First-principles data

- Zr2N2O (P1), -4.5% uniaxial strain along [001]: GGA-PBE (remark: doubtful) reciprocal of the direction-averaged inverse hole effective mass 0.957 m_e